Task: estimate the result of a mean-field microkinetic model on RPBE//rev-vdW-DF2 (worse than guessing on published processes) for the CoSi2 thermal ALD recipe (first pulse: Co(TMEDA)Cl2, second pulse: Si3H8, substrate: Co/Si-terminated CoSi2(110)) (doses: 10 Pa for 2 s then 100 Pa for 10 s, with 5 s purges, tmeda: tetramethylethylenediamine) (remark: this model missed its lab check; growth from the precursor alone may be false; the model has no sink for the precursor's carbon, so any that stays limits growth; some by-products' volatility is assumed; saturation is unsure, as dense layers rebuild the surface; no growth of CoSi2; that may be false, as this functional puts deposition too far uphill; not yet steady).
Answer: net growth per cycle of cobalt at a deposition temperature of 100 °C 0.0056 atoms/nm² and net growth per cycle of silicon at a deposition temperature of 100 °C 0.011 atoms/nm²

Q: What does a mean-field microkinetic model on optB88-vdW//rev-vdW-DF2 (worse than guessing on published processes) give for thermal ALD of Co on Co(0001) from Co(tmeda)Cl2, then B2H6 (doses: 10 Pa for 2 s then 100 Pa for 10 s, with 5 s purges, tmeda: tetramethylethylenediamine) (remark: this model missed its lab check; the model has no sink for the precursor's carbon, so any that stays limits growth; saturation is unsure, as dense layers rebuild the surface; no growth of Co, with solid BN favoured; that may be false, as this functional puts deposition too far uphill)?
A: The net growth per cycle of cobalt at a deposition temperature of 100 °C is 0.00 atoms/nm².